Compound	Symmetry	Theory	Result	expt.
monoclinic Ti6K2O12S	C2/m	r2SCAN+rVV10	density ρ 3.42 g/cm³; signed distance to the hull of all other phases (positive above) 27 meV/atom; atomization energy per atom 6.36 eV atom⁻¹	-
cubic intermetallic TaRe	Pm-3m	r2SCAN meta-GGA	density ρ 18.84 g/cm³; atomization energy per atom 8.26 eV atom⁻¹; N(E_F) 0.20 per eV per atom	-
tetragonal RuUPN	P4/nmm	r2SCAN meta-GGA	density ρ 10.33 g/cm³; signed distance to the hull of all other phases (positive above) -99 meV/atom; atomization energy per atom 6.30 eV atom⁻¹; N(E_F) 0.51 per eV per atom	-
rhombohedral SrFeO3 (strontium iron oxide)	R-3m	r2SCAN+U	density ρ 5.29 g/cm³; signed distance to the hull of all other phases (positive above) 41 meV/atom; N(E_F) 0.09 per eV per atom	SrFeO3 (perovskite, Pm-3m): density = 5.488 g/cm³ (from unit-cell volume)
orthorhombic Li3NbO4 (lithium niobium oxide)	Imma	r2SCAN meta-GGA	density ρ 3.13 g/cm³; signed distance to the hull of all other phases (positive above) 39 meV/atom; atomization energy per atom 5.40 eV atom⁻¹	-
LaAgBi2	P4/nmm	r2SCAN meta-GGA	density ρ 9.63 g/cm³; signed distance to the hull of all other phases (positive above) -28 meV/atom; atomization energy per atom 3.53 eV atom⁻¹; N(E_F) 0.279 per eV per atom	-
Zr2SnS6	P-3m1	r2SCAN+rVV10	density ρ 3.98 g/cm³; atomization energy per atom 5.14 eV atom⁻¹	-
hexagonal CaMnRh2O6 (calcium manganese rhodium oxide)	P6_3/mcm	r2SCAN+U	density ρ 5.10 g/cm³; signed distance to the hull of all other phases (positive above) 72 meV/atom	-